{"compound": "cubic molybdenum", "space_group": "Im-3m", "system": "pair of substitutional aluminum (replacing molybdenum) and interstitial boron atoms, 108-site supercell, 3.51 Å apart, sharing 2 host neighbours, B beside 6 Mo", "method": "PBEsol on rescaled r2SCAN geometries", "remark": "not checked against measurements; too high if a lone guest has a lower form; the interaction reaches far, so further shells and periodic images may matter", "binding energy (positive for attraction) [eV]": 0.123}
{"compound": "hexagonal ruthenium metal", "space_group": "P63/mmc", "system": "interstitial N paired with F sitting off-centre in the Ru vacancy, 96-site supercell", "method": "PBEsol on rescaled r2SCAN geometries", "remark": "not checked against measurements; may include binding to the vacancy beside F; the interaction reaches far, so further shells and periodic images may matter", "binding energy of the lowest-energy configuration found (positive = attractive) [eV]": 1.302}